lanthanum nitride (LaN2) (#139) / HSE03 / density of states N(E) averaged over approximately E_F ± 0.4 eV: 0.495 states/eV per atom
ordered In0.25Ga0.75Se (#10) / HSE06+D3 / calculated minimum direct band gap: 1.663 eV / directionally averaged hole effective mass (harmonic mean): 0.345 m_0